| Crystal | Space group | Theory | Mixing enthalpy with respect to P4/nmm KAgSe and P4/nmm KLiSe [meV/atom] |
|---|---|---|---|
| K4LiAg3Se4 | I-42m | vdW-DF | 0.905 |